First-principles data

optB88-vdW//rev-vdW-DF2 predicts that CHCHCHCCH(ads) on Ru(10-11) (remark: the same calculation in rev-vdW-DF2 missed its lab check) has a formation energy relative to CH4(g) and H2(g) of 3.74 eV.